Simulation summary

r2SCAN run on ZnTi2O4 (Fd-3m) finished: mean atomic volume = 10.8 Å3/atom
PBEsol run on Pb3Sn2CdTe6 (No. 12), 1 GPa finished: mean atomic volume = 30.9 Å3/atom
r2SCAN run on CuInSn2O6 (No. 146), -3% strain applied along the [0001] axis finished: mean atomic volume = 12.2 Å3/atom
r2SCAN run on scheelite-type BaWO4, -2.4% strain applied along the [001] axis finished: mean atomic volume = 16.7 Å3/atom